DFT results

YRhGe [Pnma, no. 62], neutral Ge vacancy defect (VGe), 24-atom supercell, referenced to the pure elements / PET-OMAD-S (machine-learned potential) / defect formation energy 2.9 eV
MnSn2 [I4/mcm, no. 140] / PBEsol / lattice parameter a 6.507 angstrom / lattice parameter c 5.318 angstrom; vs expt.: a = 6.66 Å (tI12)
CsMgBi [P4/nmm] / TM (remark: doubtful: it includes the strain energy of another functional's geometry) / heat of formation -0.5 eV atom⁻¹
HfZr2MoN4 [P3m1, no. 156] / HSE06 / density of states within about 0.4 eV of the Fermi energy 0.399 states/eV per atom